Calculated properties

Sc2Fe3Ru (P63/mmc, hexagonal) (ion: Fe, by: vacancy, directions: 1) was studied in r²SCAN (on a learned potential's structures, which DFT didn't relax again where its forces were small, with any size correction from that potential's own relaxations), where its V_Fe hopping barrier E_mig for the easiest percolating pathway equals 1.23 eV.